MgLaPtGe2 (I-4m2), neutral La-on-Mg antisite, 25-atom cell, from the pure elements by DFT-r2SCAN → defect formation energy 1.14 eV